- HgZnTe2 (R3m), (11-20) surface, 8.9 Å film: DFT (r2SCAN) ionization energy 5.33 eV
- CaCdS2O8 (#38), (010) facet, 3.5 Å film: DFT (PBEsol) ionization energy 7.31 eV